Computed values

compound, space group, case, theory, result
La-Au compound LaAu, Fm-3m, (3 1 1) surface plane, DFT-PBE, surface energy γ 0.75 J/m²
"lithium-doped Cu2O with a dopant concentration of 10^19 cm⁻³, grown at 1100 °C and anion share 0.55", -, -, r2SCAN, log10 of the number of compensating elementary charges per cm³ 17.31